Calculated properties

Q: What does r2SCAN give for MnNi7As2 (space group #139)?
A: The density is 8.24 g/cm³, the energy above competing phases is 49 meV/atom, the cohesive energy is 4.34 eV/atom and the states at Fermi level is 0.62 per eV per atom.

Task: estimate the r2SCAN result for Rh3Ir2 (space group #11).
Answer: density 16.56 g/cm³, energy above competing phases 3 meV/atom, cohesive energy 6.14 eV/atom and states at Fermi level 1.10 per eV per atom